First-principles data

InAs (100) [F4̄3m]/CdS (100) [F4̄3m] heterojunction, coincidence cell 2 by DFT-HSE06 -> valence band step from CdS to InAs 1.15 eV
IrAs₃ (110) [Im3̄]/TiPtGe (110) [F4̄3m] heterojunction by r²SCAN+rVV10 with HSE06 band edges -> valence band step from TiPtGe to IrAs₃ 0.78 eV, conduction band step from TiPtGe to IrAs₃ 0.00 eV
NbO₂ (100) [I4₁/a]/PbZrO₃ (011) [Pbam] heterojunction by r²SCAN+rVV10 with HSE06 band edges -> valence band step from PbZrO₃ to NbO₂ 2.07 eV, conduction band step from PbZrO₃ to NbO₂ 0.06 eV
I-42d CdGeAs2(110) on I-42d MgSiAs2(110) by DFT-HSE06 (remark: this method missed its lab check) -> valence band step from MgSiAs₂ to CdGeAs₂ 0.55 eV, conduction band step from MgSiAs₂ to CdGeAs₂ -0.74 eV
AlInN₂ (100) [Pmc2₁] [wurtzite (11-20)]/BaTe₃ (001) [P4̄2₁m] heterojunction by r²SCAN+rVV10 with HSE06 band edges -> valence band step from BaTe₃ to AlInN₂ -0.43 eV, conduction band step from BaTe₃ to AlInN₂ 0.70 eV
CuAlTe₂ (001) [I4̄2d]/InAs (100) [F4̄3m] heterojunction, coincidence cell 2 by r²SCAN+rVV10 with HSE06 band edges (remark: not checked against measurements) -> valence band step from InAs to CuAlTe₂ 0.26 eV, conduction band step from InAs to CuAlTe₂ 2.08 eV
ZnO₂H₂ (101) [P2₁2₁2₁]/In₂O₃ (100) [Ia3̄] heterojunction by r²SCAN+rVV10 with HSE06 band edges -> valence band step from In₂O₃ to ZnO₂H₂ -0.96 eV, conduction band step from In₂O₃ to ZnO₂H₂ 1.36 eV
CdTe (110) [F4̄3m]/ThNiSn (110) [F4̄3m] heterojunction by r²SCAN+rVV10 with HSE06 band edges -> valence band step from ThNiSn to CdTe -0.87 eV, conduction band step from ThNiSn to CdTe 0.19 eV
F-43m InAs(110) on Fd-3m ZnGa2O4(110) by r²SCAN+rVV10 with HSE06 band edges -> valence band step from ZnGa₂O₄ to InAs 2.95 eV, conduction band step from ZnGa₂O₄ to InAs -1.18 eV
GeSe (100) [Pnma]/ScAlN₂ (100) [Pmc2₁] [wurtzite (11-20)] heterojunction by r²SCAN+rVV10 with HSE06 band edges -> valence band step from ScAlN₂ to GeSe 1.55 eV, conduction band step from ScAlN₂ to GeSe -1.33 eV
CaSnO₃ (001) [Pnma]/InGaP₂ (100) [P4̄m2] [zincblende (110)] heterojunction by r²SCAN+rVV10 with HSE06 band edges -> valence band step from InGaP₂ to CaSnO₃ -2.56 eV, conduction band step from InGaP₂ to CaSnO₃ -0.13 eV
ZrSiO₄ (100) [I4₁/amd]/Te (101̄0) [P3₁21] heterojunction by r²SCAN+rVV10 with HSE06 band edges -> valence band step from Te to ZrSiO₄ -3.50 eV, conduction band step from Te to ZrSiO₄ 2.58 eV
I-42d ZnSiAs2(110) on F-43m GaP(110) by r²SCAN+rVV10 with HSE06 band edges (remark: not checked against measurements) -> valence band step from GaP to ZnSiAs₂ 0.38 eV, conduction band step from GaP to ZnSiAs₂ -0.14 eV
R-3m B6As(10-11) on Fm-3m MgO(100) by r²SCAN+rVV10 with HSE06 band edges -> valence band step from MgO to B₆As -0.62 eV, conduction band step from MgO to B₆As -3.93 eV
Pn-3m Ag2O(100) on Ibam SiS2(110) by r²SCAN+rVV10 with HSE06 band edges -> valence band step from SiS₂ to Ag₂O 2.11 eV, conduction band step from SiS₂ to Ag₂O -0.73 eV
Bi₄O₇ (010) [P1̄]/Ge (111) [Fd3̄m] heterojunction by r²SCAN+rVV10 with HSE06 band edges -> valence band step from Ge to Bi₄O₇ -0.86 eV, conduction band step from Ge to Bi₄O₇ 0.56 eV
CeO₂ (110) [Fm3̄m]/Cu₂SnS₃ (010) [Cc] heterojunction by r²SCAN+rVV10 with HSE06 band edges -> valence band step from Cu₂SnS₃ to CeO₂ -2.25 eV, conduction band step from Cu₂SnS₃ to CeO₂ 0.62 eV
GeS (001) [Pnma]/SrZrN₂ (101̄4) [R3̄m] heterojunction by r²SCAN+rVV10 with HSE06 band edges -> valence band step from SrZrN₂ to GeS 0.21 eV, conduction band step from SrZrN₂ to GeS 0.75 eV
Li₂S (110) [Fm3̄m]/AlInAs₂ (112) [P4̄m2] [zincblende (110)] heterojunction by r²SCAN+rVV10 with HSE06 band edges -> valence band step from AlInAs₂ to Li₂S -2.21 eV, conduction band step from AlInAs₂ to Li₂S 0.71 eV
Mg₄Nb₂O₉ (0001) [P3̄c1]/MoSe₂ (0001) [P6₃/mmc] heterojunction by r²SCAN+rVV10 with HSE06 band edges -> valence band step from MoSe₂ to Mg₄Nb₂O₉ -0.69 eV, conduction band step from MoSe₂ to Mg₄Nb₂O₉ 3.16 eV
F-43m InP(111)B on F-43m AlSb(111)A, fit 4 by r²SCAN+rVV10 with HSE06 band edges (remark: not checked against measurements) -> valence band step from AlSb to InP -0.64 eV, conduction band step from AlSb to InP -0.81 eV
PdS₂ (001) [Pbca]/BaSnO₃ (110) [Pm3̄m] heterojunction by r²SCAN+rVV10 with HSE06 band edges -> valence band step from BaSnO₃ to PdS₂ 2.51 eV, conduction band step from BaSnO₃ to PdS₂ 0.83 eV
TiO₂ (112) [I4₁/amd]/ZnO (112̄0) [P6₃mc] heterojunction by r²SCAN+rVV10 with HSE06 band edges -> valence band step from ZnO to TiO₂ -0.35 eV, conduction band step from ZnO to TiO₂ 0.72 eV; vs experiment: the interface of TiO2 with ZnO: valence band offset = 0.57 eV (ZnO's edge is the higher, TiO2 is anatase), conduction band offset = 0.1 eV (ZnO's edge is the higher, nanostructure, ZnO nanosheets on rutile TiO2 nanowires, XPS and optical gaps)
ZnSnSb₂ (110) [I4̄2d]/ScAlN₂ (100) [Pmc2₁] [wurtzite (11-20)] heterojunction by r²SCAN+rVV10 with HSE06 band edges -> valence band step from ScAlN₂ to ZnSnSb₂ 2.02 eV, conduction band step from ScAlN₂ to ZnSnSb₂ -1.83 eV
NaInS₂ (101̄4) [R3̄m]/CaO (100) [Fm3̄m] heterojunction by r²SCAN+rVV10 with HSE06 band edges -> valence band step from CaO to NaInS₂ 0.38 eV, conduction band step from CaO to NaInS₂ -2.13 eV
AlInP₂ (001) [P4̄m2] [zincblende (100)]/BeTe (100) [F4̄3m] heterojunction, coincidence cell 2 by DFT-HSE06 (remark: not checked against measurements) -> valence band step from BeTe to AlInP₂ -0.86 eV, conduction band step from BeTe to AlInP₂ -1.05 eV
AlSb (110) [F4̄3m]/PdS (100) [P4₂/m] heterojunction by r²SCAN+rVV10 with HSE06 band edges -> valence band step from PdS to AlSb 0.29 eV, conduction band step from PdS to AlSb 0.96 eV
MnO₂ (100) [P4₂/mnm]/NbBO₄ (110) [I4₁/amd] heterojunction by r²SCAN+rVV10 with HSE06 band edges -> valence band step from NbBO₄ to MnO₂ 0.59 eV, conduction band step from NbBO₄ to MnO₂ -1.94 eV
ZnS (100) [F4̄3m]/CuCl (100) [F4̄3m] heterojunction, coincidence cell 2 by DFT-HSE06 (remark: not checked against measurements) -> valence band step from CuCl to ZnS -1.40 eV, conduction band step from CuCl to ZnS -0.35 eV
Pm-3m KTaO3(110) on Pnma LaCrO3(100) by r²SCAN+rVV10 with HSE06 band edges -> valence band step from LaCrO₃ to KTaO₃ -0.97 eV, conduction band step from LaCrO₃ to KTaO₃ -1.95 eV
Cm InGa3N4(010) [wurtzite (11-20)] on I41/amd TiO2(112) by r²SCAN+rVV10 with HSE06 band edges -> valence band step from TiO₂ to InGa₃N₄ 1.42 eV, conduction band step from TiO₂ to InGa₃N₄ 0.02 eV
Sr₃BiN (100) [Pm3̄m]/HfO₂ (010) [Pbca] heterojunction by r²SCAN+rVV10 with HSE06 band edges -> valence band step from HfO₂ to Sr₃BiN 3.96 eV, conduction band step from HfO₂ to Sr₃BiN -1.32 eV